First-principles data

When Li2GeSe3 [Amm2] (bands: hse06, direction: fastest, kelvin: 300, field: 100, length: 50) is calculated with ensemble Monte Carlo (on r2SCAN's valleys corrected by HSE06) (remark: with couplings borrowed from higher states), the maximum of the electron velocity–field curve is 1.26 10⁷ cm/s, the field required for 90% of maximum electron velocity is 110 kV/cm, the electron drift velocity reduction from E_peak to 2E_peak is 17 %, the electron drift velocity vd at E = 100 kV/cm is 1.09 10⁷ cm/s, the electron ⟨E⟩ at 100 kV/cm is 0.095 eV and the mean electron velocity over the first 50 nm of travel (E = 100 kV/cm) is 1.08 10⁷ cm/s.
We ran ensemble Monte Carlo (on r2SCAN's valleys corrected by HSE06) on CuCd2AlTe4 [I-4] (bands: hse06, direction: fastest, kelvin: 300, field: 100, length: 50) and found that its maximum of the electron velocity–field curve is 1.40 10⁷ cm/s, its field required for 90% of maximum electron velocity is 10 kV/cm, its field Ep at the maximum of the electron velocity-field characteristic is 14 kV/cm, its electron drift velocity reduction from E_peak to 2E_peak is 20 %, its electron drift velocity vd at E = 100 kV/cm is 0.61 10⁷ cm/s and its electron ⟨E⟩ at 100 kV/cm is 0.756 eV.
We ran ensemble Monte Carlo (on r2SCAN's valleys corrected by HSE06) on Zn3TeSe2 [Imm2] (bands: hse06, direction: fastest, kelvin: 300, field: 100, length: 50) and found that its maximum of the electron velocity–field curve is 1.61 10⁷ cm/s, its field required for 90% of maximum electron velocity is 18 kV/cm, its field Ep at the maximum of the electron velocity-field characteristic is 23 kV/cm, its electron drift velocity reduction from E_peak to 2E_peak is 31 %, its electron drift velocity vd at E = 100 kV/cm is 0.73 10⁷ cm/s and its electron ⟨E⟩ at 100 kV/cm is 1.123 eV.
When Zn3Be2S5 [Cm] (bands: hse06, direction: fastest, kelvin: 300, field: 100, length: 50) is calculated with ensemble Monte Carlo (on r2SCAN's valleys corrected by HSE06), the maximum of the electron velocity–field curve is 1.57 10⁷ cm/s, the field required for 90% of maximum electron velocity is 120 kV/cm, the electron drift velocity reduction from E_peak to 2E_peak is 16 %, the electron drift velocity vd at E = 100 kV/cm is 1.32 10⁷ cm/s, the electron ⟨E⟩ at 100 kV/cm is 0.086 eV and the mean electron velocity over the first 50 nm of travel (E = 100 kV/cm) is 1.26 10⁷ cm/s.
When MgZnS2 [Pna21] (bands: hse06, direction: fastest, kelvin: 300, field: 100, length: 50) is calculated with ensemble Monte Carlo (on r2SCAN's valleys corrected by HSE06), the maximum of the electron velocity–field curve is 1.81 10⁷ cm/s, the field required for 90% of maximum electron velocity is 89 kV/cm, the field Ep at the maximum of the electron velocity-field characteristic is 120 kV/cm, the electron drift velocity reduction from E_peak to 2E_peak is 40 %, the electron drift velocity vd at E = 100 kV/cm is 1.74 10⁷ cm/s and the electron ⟨E⟩ at 100 kV/cm is 0.191 eV.
We ran ensemble Monte Carlo (on r2SCAN's valleys corrected by HSE06) on lanthanum copper oxysulfide (LaCuOS) [P4/nmm] (bands: hse06, direction: fastest, kelvin: 300, field: 100, length: 50) and found that its maximum of the electron velocity–field curve is 1.11 10⁷ cm/s, its field required for 90% of maximum electron velocity is 210 kV/cm, its field Ep at the maximum of the electron velocity-field characteristic is 300 kV/cm, its electron drift velocity reduction from E_peak to 2E_peak is 30 %, its electron drift velocity vd at E = 100 kV/cm is 0.57 10⁷ cm/s and its electron ⟨E⟩ at 100 kV/cm is 0.048 eV.
We ran ensemble Monte Carlo (on r2SCAN's valleys corrected by HSE06) on Cd2GaAsS2 [Pmn21] (bands: hse06, direction: fastest, kelvin: 300, field: 100, length: 50) and found that its maximum of the electron velocity–field curve is 2.08 10⁷ cm/s, its field required for 90% of maximum electron velocity is 20 kV/cm, its field Ep at the maximum of the electron velocity-field characteristic is 28 kV/cm, its electron drift velocity reduction from E_peak to 2E_peak is 31 %, its electron drift velocity vd at E = 100 kV/cm is 0.99 10⁷ cm/s and its electron ⟨E⟩ at 100 kV/cm is 1.089 eV.
When SiSeS [Pmmn] (bands: hse06, direction: fastest, kelvin: 300, field: 100, length: 50) is calculated with ensemble Monte Carlo (on r2SCAN's valleys corrected by HSE06), the maximum of the electron velocity–field curve is 1.73 10⁷ cm/s, the field required for 90% of maximum electron velocity is 100 kV/cm, the electron drift velocity reduction from E_peak to 2E_peak is 11 %, the electron drift velocity vd at E = 100 kV/cm is 1.54 10⁷ cm/s, the electron ⟨E⟩ at 100 kV/cm is 0.119 eV and the mean electron velocity over the first 50 nm of travel (E = 100 kV/cm) is 1.44 10⁷ cm/s.
We ran ensemble Monte Carlo (on r2SCAN's valleys corrected by HSE06, with an input set by hand) on AgInSnSe4 [I-4] (bands: hse06, direction: fastest, kelvin: 300, field: 100, length: 50, deformation: 0.65) (remark: with an input chosen by hand) and found that its maximum of the electron velocity–field curve is 1.28 10⁷ cm/s, its field required for 90% of maximum electron velocity is 18 kV/cm, its field Ep at the maximum of the electron velocity-field characteristic is 23 kV/cm, its electron drift velocity reduction from E_peak to 2E_peak is 30 %, its electron drift velocity vd at E = 100 kV/cm is 0.61 10⁷ cm/s and its electron ⟨E⟩ at 100 kV/cm is 0.586 eV.
When CdZn3Se4 [P63mc] (bands: hse06, direction: fastest, kelvin: 300, field: 100, length: 50) is calculated with ensemble Monte Carlo (on r2SCAN's valleys corrected by HSE06), the maximum of the electron velocity–field curve is 1.85 10⁷ cm/s, the field required for 90% of maximum electron velocity is 21 kV/cm, the field Ep at the maximum of the electron velocity-field characteristic is 27 kV/cm, the electron drift velocity reduction from E_peak to 2E_peak is 31 %, the electron drift velocity vd at E = 100 kV/cm is 0.87 10⁷ cm/s and the electron ⟨E⟩ at 100 kV/cm is 1.166 eV.
When Li3MgGeP3 [Cm] (bands: hse06, direction: fastest, kelvin: 300, field: 100, length: 50, deformation: 1.4) is calculated with ensemble Monte Carlo (on r2SCAN's valleys corrected by HSE06, with an input set by hand) (remark: with an input chosen by hand, with couplings borrowed from higher states, still rising where the simulation ends), the maximum of the electron velocity–field curve is 1.70 10⁷ cm/s.
We ran ensemble Monte Carlo (on r2SCAN's valleys corrected by HSE06) on InGaP2 [P3m1] (bands: hse06, direction: fastest, kelvin: 300, field: 20, length: 50) and found that its maximum of the electron velocity–field curve is 2.07 10⁷ cm/s, its field required for 90% of maximum electron velocity is 11 kV/cm, its field Ep at the maximum of the electron velocity-field characteristic is 16 kV/cm, its electron drift velocity reduction from E_peak to 2E_peak is 28 %, its electron drift velocity vd at E = 20 kV/cm is 1.95 10⁷ cm/s and its electron ⟨E⟩ at 20 kV/cm is 0.244 eV.
When defect chalcopyrite HgAl2S4 (bands: hse06, direction: fastest, kelvin: 300, field: 100, length: 50) is calculated with ensemble Monte Carlo (on r2SCAN's valleys corrected by HSE06), the maximum of the electron velocity–field curve is 1.52 10⁷ cm/s, the electron drift velocity vd at E = 100 kV/cm is 1.37 10⁷ cm/s and the mean electron velocity over the first 50 nm of travel (E = 100 kV/cm) is 1.28 10⁷ cm/s.
When Mg3HgS4 [P-4m2] (bands: hse06, direction: fastest, kelvin: 300, field: 100, length: 50) is calculated with ensemble Monte Carlo (on r2SCAN's valleys corrected by HSE06), the maximum of the electron velocity–field curve is 1.58 10⁷ cm/s, the field required for 90% of maximum electron velocity is 120 kV/cm, the field Ep at the maximum of the electron velocity-field characteristic is 170 kV/cm, the electron drift velocity reduction from E_peak to 2E_peak is 23 %, the electron drift velocity vd at E = 100 kV/cm is 1.31 10⁷ cm/s and the electron ⟨E⟩ at 100 kV/cm is 0.103 eV.
We ran ensemble Monte Carlo (on r2SCAN's valleys corrected by HSE06) on GeSiS4 [I-4] (bands: hse06, direction: fastest, kelvin: 300, field: 20, length: 50) and found that its maximum of the electron velocity–field curve is 0.87 10⁷ cm/s, its field required for 90% of maximum electron velocity is 240 kV/cm, its electron drift velocity reduction from E_peak to 2E_peak is 13 %, its electron drift velocity vd at E = 20 kV/cm is 0.13 10⁷ cm/s, its electron ⟨E⟩ at 20 kV/cm is 0.043 eV and its mean electron velocity over the first 50 nm of travel (E = 20 kV/cm) is 0.13 10⁷ cm/s.
We ran Monte Carlo on r2SCAN's valleys on Mg2In4Se3S5 [R3m] (bands: r2scan, direction: fastest, kelvin: 300, field: 100, length: 50) and found that its maximum of the electron velocity–field curve is 1.13 10⁷ cm/s, its field required for 90% of maximum electron velocity is 140 kV/cm, its electron drift velocity vd at E = 100 kV/cm is 0.81 10⁷ cm/s, its electron ⟨E⟩ at 100 kV/cm is 0.072 eV, its mean electron velocity over the first 50 nm of travel (E = 100 kV/cm) is 0.77 10⁷ cm/s and its longitudinal electron mobility (∥ E, Monte Carlo) is 110 cm²/(V s).